Computed values

Calculations on the etch step (*N)SiF3 + HF(g) + HF(g) → *NH + HF(g) + SiF4(g) (HF breaking the last Si-N back bond, with a second HF as the proton's relay; once the site has reacted with 2 HF; the site also has a dative bond to *NH2) on amorphous Si₃N₄ with NH₂ and NH surface densities of 4.3 and 4.3 nm⁻² (Si site, nearest neighbors before the step: F 1.61 Å, F 1.61 Å, F 1.63 Å, N 1.73 Å, N 2.15 Å, bond broken: 1.73 Å, cell area: 1.16 nm²) with r²SCAN+rVV10 (remark: one patch of a glass that a learned potential made; one site of one small amorphous model; the surface is metastable, as it has a lower form) yield a ΔZPE for co-adsorption of both molecules prior to reaction of 0.14 eV.